Simulation summary

C7H8N6O2S (space group P-1, triclinic) by r2SCAN+rVV10 → formation energy -0.05 eV per atom
C16H32Cl2Ga2N2O2 (space group P-1) by r2SCAN+rVV10 shifted to the HSE06 gap → onset of direct absorption at 1 per μm 4.00 eV, computed onset above band gap 0.11 eV, onset of direct absorption at 10 per μm 4.00 eV, direct absorption at 589 nm 0.00 per μm, efficiency of an ideal solar cell 0.5 μm thick by direct absorption 0.0 %
Hf2V2C3 (space group C2/m, monoclinic) by r²SCAN → computed band gap with spin-orbit coupling 0.00 eV
BaVOF4 (space group Fdd2) by HSE → computed least direct gap 4.18 eV